{"compound": "N2ScY(010) surface", "space_group": "C2/m, no. 12", "system": "6.6 Å film", "method": "PET-MAD-S 1.6 (machine-learned potential)", "surface energy [J m-2]": 2.3}
{"compound": "ordered In0.4Ga0.6As(100) surface", "space_group": "C2, no. 5", "system": "18.5 Å film", "method": "PBE", "ionization energy [eV]": 4.7}
{"compound": "Mg8O5S3", "space_group": "C2, no. 5", "method": "LDA", "crystallographic density Dx [g/cc]": 2.486, "avg. NN distance rNN [angstrom]": 2.043, "lattice parameter a [angstrom]": 11.07, "b-axis length [angstrom]": 8.257, "lattice constant c [angstrom]": 6.962, "β (conventional cell) [°]": 128.9}
{"compound": "TiMoC", "space_group": "P3m1", "system": "(11-20) surface, 4.5 Å film", "method": "PBE", "work function Φ [eV]": 3.5}
{"compound": "InTe", "space_group": "Fm-3m", "system": "(001) surface, 18.9 Å film", "method": "PBE", "mean density of states in a window of roughly ±0.2 eV centred on EF [states/eV per atom]": 0.470}
{"compound": "GeO6PbSiSr", "space_group": "Pmmm, no. 47", "method": "revTPSS", "remark": "doubtful: it includes the strain energy of another functional's geometry", "excess enthalpy over a mechanical mixture of P4/mmm SrPbGe2O6 and P4/mmm SrPbSi2O6 [meV/atom]": 1.034}
{"compound": "In2NAs", "space_group": "R3m", "system": "under -2% of biaxial strain in the (0001) plane (on the ordered crystal's own axes)", "method": "PBE", "mean density of states in a window of roughly ±0.4 eV centred on EF [states/eV per atom]": 0.210}
{"compound": "B4C4CeLa", "space_group": "P4/m, no. 83", "method": "LAK", "remark": "doubtful: it includes the strain energy of another functional's geometry", "enthalpy of formation [eV atom⁻¹]": -0.5}
{"compound": "rock-salt PbSe", "space_group": "Fm-3m", "system": "Ag substituting for Pb, 12.5% Ag", "method": "PBEsol", "calculated ε(lowest unoccupied) − ε(highest occupied) [eV]": 0.000}
{"compound": "GaIn2Te3(100) surface", "space_group": "Immm, no. 71", "system": "4.3 Å film", "method": "PBE", "mean density of states in a window of roughly ±0.2 eV centred on EF [states/eV per atom]": 0.575}
{"compound": "ordered ThAs0.25P0.75", "space_group": "Im-3m, no. 229", "system": "germanium on the arsenic site, 1 in 4", "method": "PBEsol", "mean density of states in a window of roughly ±0.4 eV centred on EF [states/eV per atom]": 0.689}
{"compound": "MgO6V2(010) surface", "space_group": "C2/m, no. 12", "system": "5.2 Å film", "method": "PBEsol", "ionization energy [eV]": 7.7}
{"compound": "ordered GeS0.5Te0.5", "space_group": "Cm, no. 8", "system": "indium on the germanium site (site 4 of 4), 1 in 16", "method": "PBE", "remark": "doubtful: it includes the strain energy of another functional's geometry", "substitution energy [eV]": 0.0}
{"compound": "ordered Ge0.5Si2.5N4", "space_group": "Pm, no. 6", "system": "neutral missing nitrogen atom (site 1 of 8), 28-atom cell, from the pure elements", "method": "PET-OMat-S (machine-learned potential)", "defect formation energy [eV]": 4.6}
{"compound": "ordered Hf0.75Ti0.25S2", "space_group": "P-3m1, no. 164", "system": "2D sheet, 3 layers", "method": "PBE+D3(BJ)", "electron affinity χ [eV]": 5.6}
{"compound": "SnGe7", "space_group": "P-43m", "method": "LDA", "mean density of states in a window of roughly ±0.4 eV centred on EF [states/eV per atom]": 0.044, "polycrystalline shear modulus in the Voigt-Reuss-Hill approximation [GPa]": 47.67, "Young's modulus (Voigt–Reuss–Hill average) [GPa]": 115.5, "enthalpy of mixing ΔH_mix with respect to pure Fd-3m tin and Fd-3m germanium [meV/atom]": 34.08, "ν (Hill average)": 0.212, "hardness (Vickers, empirical estimate) [GPa]": 7.199}
{"compound": "NbO8SnV2", "space_group": "Immm, no. 71", "method": "r2SCAN+rVV10", "mean density of states in a window of roughly ±0.4 eV centred on EF [states/eV per atom]": 0.312, "DOS spin polarization near EF [%]": 98.66, "largest local spin magnetic moment μ_spin [μB]": 1.438}
{"compound": "Ge3La3Sc(11-20) surface", "space_group": "P-6m2, no. 187", "system": "11.7 Å film", "method": "r2SCAN", "surface energy [J m-2]": 1.0}
{"compound": "AlInN3Sc", "space_group": "P3m1, no. 156", "system": "neutral missing nitrogen atom (next to 3 In and 3 Sc), under -1.5% of biaxial strain in the (0001) plane, 24-atom cell", "method": "PBEsol", "average outward displacement of the defect's nearest neighbors [angstrom]": 0.000, "maximum host-atom displacement Δr_max [angstrom]": 0.050}
{"compound": "InO3V", "space_group": "R3c, no. 161", "method": "PBEsol", "magnetization M [Bohr magnetons per atom]": 0.4}
{"compound": "tetragonal O3SrTi", "space_group": "I4/mcm, no. 140", "system": "tin on the titanium site, 1 in 8", "method": "PBEsol", "substitution energy [eV]": 4.9}
{"compound": "ordered Hf0.5Zr0.5WSi2", "space_group": "Pm, no. 6", "method": "r2SCAN", "mean density of states in a window of roughly ±0.4 eV centred on EF [states/eV per atom]": 0.458}
{"compound": "Cu2Al3", "system": "(0001) film, about 10 Å thick", "method": "PBEsol", "work function Φ [eV]": 4.2}
{"compound": "Li2NbOsO6", "space_group": "R-3", "method": "PBEsol", "mean density of states in a window of roughly ±0.4 eV centred on EF [states/eV per atom]": 0.433, "DOS spin polarization near EF [%]": 17.89, "largest local spin magnetic moment μ_spin [μB]": 0.933}